DFT results

Q: What does PBE give for the (11-20) face of Ga<sub>3</sub>As<sub>2</sub>Sb in P3m1, No. 156 (8.2 Å film)?
A: The valence band maximum below the vacuum level is 4.7 eV.

Q: What does PBEsol give for Sn substituting for Si (site 2 of 2) in TaTi3Si4 in Pmmm (25% Sn)?
A: The electronic density of states near the Fermi level (within about 0.4 eV) is 0.617 states/eV per atom.

Task: estimate the PBE+D3(BJ) result for a 2D form of 1T-SnSSe (2 layers) (remark: doubtful).
Answer: EA 5.1 eV

Task: estimate the MACE-MPA-0+D3(BJ) (machine-learned potential) result for Bi<sub>3</sub>SbSe<sub>2</sub>Te<sub>4</sub> in Pm, No. 6.
Answer: B<sub>0</sub> 36 GPa

Q: What does WC give for the point defect Ga<sub>As</sub><sup>×</sup> in CuPt-ordered Ga<sub>2</sub>PAs (28-atom cell, from the pure elements)?
A: The E<sub>form</sub> is 2.2 eV.

Q: What does PW91 give for the (010) face of MnFe<sub>3</sub> in Cmmm, No. 65 (3.9 Å film) (remark: doubtful)?
A: The net spin moment is 1.6 μB/atom.

Q: What does PW91 give for WGeSi in Amm2, No. 38?
A: The electronic density of states near the Fermi level (within about 0.4 eV) is 0.198 states/eV per atom.

Task: estimate the PBE result for the (001) face of fcc titanium (10.3 Å film).
Answer: mean nearest-neighbour distance 2.802 angstrom, z<sub>max</sub> − z<sub>min</sub> of the slab's atomic positions 7.981 angstrom and shortest nearest-neighbor distance 2.777 angstrom